{"formula": "H–Si(111) (one H on each surface Si)", "case": "ordered monolayer of the alkene C13H26 (Si-H* + R-CH=CH2 → Si-CH2CH2R*, R = undecyl), grafting density 3.91 molecules/nm², 2 per simulation cell", "xc": "optB88-vdW on rev-vdW-DF2 geometries", "remark": "not checked against measurements", "reaction energy per molecule relative to the uncoated surface and gas-phase molecules (negative = favorable) [eV]": -2.63}
{"formula": "(2×1)-reconstructed Ge(100) surface with each dimer atom capped by a single H", "case": "ordered monolayer of the alkene C6H12 (Ge-H* + R-CH=CH2 → Ge-CH2CH2R*, R = butyl), grafting density 3.13 molecules/nm², 1 per simulation cell", "xc": "optB88-vdW on rev-vdW-DF2 geometries", "remark": "not checked against measurements", "reaction energy per molecule relative to the uncoated surface and gas-phase molecules (negative = favorable) [eV]": -1.77}
{"formula": "clean Mo(110)", "case": "ordered monolayer of the amine C12H27N (R-NH2 → RNH2*, R = dodecyl), grafting density 3.58 molecules/nm², 1 per simulation cell", "xc": "BEEF-vdW on rev-vdW-DF2 geometries", "remark": "not checked against measurements", "reaction energy per molecule relative to the uncoated surface and gas-phase molecules (negative = favorable) [eV]": -1.58, "bare-surface work function Φ_0 [eV]": 4.79}
{"formula": "clean Co(0001)", "case": "ordered monolayer of the phosphonic acid C12H27O3P (R-PO(OH)2 → RPO3H* + ½ H2, R = dodecyl), grafting density 3.81 molecules/nm², 1 per simulation cell", "xc": "rev-vdW-DF2", "remark": "not checked against measurements", "reaction energy per molecule relative to the uncoated surface and gas-phase molecules (negative = favorable) [eV]": -2.54, "area-normalized reaction energy with respect to the uncoated substrate and the vapor (negative values favorable) [eV/nm²]": -9.7, "bare-surface work function Φ_0 [eV]": 5.22}
{"formula": "clean monoclinic HfO2(-111)", "case": "ordered monolayer of the phosphonic acid C11H26NO3P (R-PO(OH)2 → RPO3H* + H*, R = 11-aminoundecyl, H* on a surface anion), grafting density 4.58 molecules/nm², 2 per simulation cell", "xc": "optB88-vdW on rev-vdW-DF2 geometries", "remark": "not checked against measurements; a proton has passed between the heads, so the equation gives their average form", "reaction energy per molecule relative to the uncoated surface and gas-phase molecules (negative = favorable) [eV]": -4.08}
{"formula": "α-cristobalite SiO2(101) (4.9 single silanols/nm²)", "case": "ordered monolayer of the silanetriol C6H3F5O3Si (O-H* + R-Si(OH)3 → O-Si(OH)2R* + H2O, R = pentafluorophenyl), grafting density 2.45 molecules/nm², 1 per simulation cell", "xc": "r2SCAN+rVV10 on rev-vdW-DF2 geometries", "remark": "not checked against measurements; the silanes aren't cross-linked", "reaction energy per molecule relative to the uncoated surface and gas-phase molecules (negative = favorable) [eV]": -1.15}
{"formula": "clean Ru(0001)", "case": "ordered monolayer of the phosphonic acid C2H7O3P (R-PO(OH)2 → RPO3H* + ½ H2, R = ethyl), grafting density 3.17 molecules/nm², 1 per simulation cell", "xc": "BEEF-vdW on rev-vdW-DF2 geometries", "remark": "not checked against measurements", "reaction energy per molecule relative to the uncoated surface and gas-phase molecules (negative = favorable) [eV]": -1.56, "bare-surface work function Φ_0 [eV]": 5.23}
{"formula": "hydroxylated (0001) surface of α-Al2O3 with a bridging OH coverage of 15.3 per nm²", "case": "ordered monolayer of the aminosilane C16H21NSi (O-H* + R-SiMe2(NMe2) → O-SiMe2R* + HNMe2, R = biphenyl-4-yl), grafting density 3.41 molecules/nm², 2 per simulation cell", "xc": "r2SCAN+rVV10 on rev-vdW-DF2 geometries", "remark": "not checked against measurements; includes a rearrangement of the surface", "reaction energy per molecule relative to the uncoated surface and gas-phase molecules (negative = favorable) [eV]": 0.33}
{"formula": "clean monoclinic WO3(001)", "case": "ordered monolayer of the phosphonic acid C10H6F17O3P (R-PO(OH)2 → RPO3H* + H*, R = 1H,1H,2H,2H-perfluorodecyl, H* on a surface anion), grafting density 1.84 molecules/nm², 1 per simulation cell", "xc": "optB88-vdW on rev-vdW-DF2 geometries", "remark": "not checked against measurements; protons moved, so the layer isn't quite the equation's product", "reaction energy per molecule relative to the uncoated surface and gas-phase molecules (negative = favorable) [eV]": -3.26}
{"formula": "bare TiN(100)", "case": "ordered monolayer of the alkyne C6H10 (R-C≡CH → RCC* + ½ H2, R = butyl), 3.74 molecules per nm², 1 per cell", "xc": "optB88-vdW on rev-vdW-DF2 geometries", "remark": "not checked against measurements", "reaction energy per molecule relative to the uncoated surface and gas-phase molecules (negative = favorable) [eV]": -0.90}
{"formula": "bare Cu(111)", "case": "ordered monolayer of the alkyne C10H18 (R-C≡CH → RCC* + ½ H2, R = octyl), 4.55 molecules per nm², 1 per cell", "xc": "optB88-vdW on rev-vdW-DF2 geometries", "remark": "not checked against measurements", "reaction energy per molecule relative to the uncoated surface and gas-phase molecules (negative = favorable) [eV]": -1.51}
{"formula": "β-Si3N4(0001) with 6.0 OH and 6.0 NH per nm²", "case": "ordered monolayer of the silanetriol C11H26O3Si (O-H* + R-Si(OH)3 → O-Si(OH)2R* + H2O, R = undecyl), 4 molecules per nm², 2 per cell", "xc": "rev-vdW-DF2", "remark": "not checked against measurements; the silanes aren't cross-linked", "reaction energy per molecule relative to the uncoated surface and gas-phase molecules (negative = favorable) [eV]": -1.12, "area-normalized reaction energy with respect to the uncoated substrate and the vapor (negative values favorable) [eV/nm²]": -4.5}
{"formula": "clean monoclinic ZrO2(-111)", "case": "ordered monolayer of the phosphonic acid C18H39O3P (R-PO(OH)2 → RPO3H* + H*, R = octadecyl, H* on a surface anion), grafting density 4.51 molecules/nm², 2 per simulation cell", "xc": "r2SCAN+rVV10 on rev-vdW-DF2 geometries", "remark": "not checked against measurements; a proton has passed between the heads, so the equation gives their average form", "reaction energy per molecule relative to the uncoated surface and gas-phase molecules (negative = favorable) [eV]": -4.22}
{"formula": "bare (101)-oriented anatase TiO2 substrate", "case": "ordered monolayer of the amine C6H7N (R-NH2 → RNH2*, R = phenyl), grafting density 2.58 molecules/nm², 1 per simulation cell", "xc": "rev-vdW-DF2", "remark": "not checked against measurements", "reaction energy per molecule relative to the uncoated surface and gas-phase molecules (negative = favorable) [eV]": -1.38, "area-normalized reaction energy with respect to the uncoated substrate and the vapor (negative values favorable) [eV/nm²]": -3.6}
{"formula": "bare W(110)", "case": "ordered monolayer of the sulfonic acid C8H18O3S (R-SO3H → RSO3* + ½ H2, R = octyl), 4.04 molecules per nm², 2 per cell", "xc": "rev-vdW-DF2", "remark": "not checked against measurements", "reaction energy per molecule relative to the uncoated surface and gas-phase molecules (negative = favorable) [eV]": -3.02, "area-normalized reaction energy with respect to the uncoated substrate and the vapor (negative values favorable) [eV/nm²]": -12.2, "bare-surface work function Φ_0 [eV]": 5.07}
{"formula": "clean Cu2O(111) surface", "case": "ordered monolayer of the thiol C11H24OS (R-SH → RS* + H*, R = 11-hydroxyundecyl, H* on a surface anion), grafting density 3.23 molecules/nm², 1 per simulation cell", "xc": "optB88-vdW on rev-vdW-DF2 geometries", "remark": "not checked against measurements; a non-stoichiometric surface may be more stable; includes a rearrangement of the surface", "reaction energy per molecule relative to the uncoated surface and gas-phase molecules (negative = favorable) [eV]": -2.98}
{"formula": "clean Ag(111)", "case": "ordered monolayer of the thiol C8H18S (R-SH → RS* + ½ H2, R = octyl), grafting density 3.97 molecules/nm², 2 per simulation cell", "xc": "r2SCAN+rVV10 on rev-vdW-DF2 geometries", "remark": "not checked against measurements; without the metal adatoms that real thiolates bind", "reaction energy per molecule relative to the uncoated surface and gas-phase molecules (negative = favorable) [eV]": -1.46}
{"formula": "clean AlN(10-10) surface", "case": "ordered monolayer of the thiol C8H18S (R-SH → RS* + H*, R = octyl, H* on a surface anion), grafting density 3.24 molecules/nm², 1 per simulation cell", "xc": "r2SCAN+rVV10 on rev-vdW-DF2 geometries", "remark": "not checked against measurements", "reaction energy per molecule relative to the uncoated surface and gas-phase molecules (negative = favorable) [eV]": -3.79}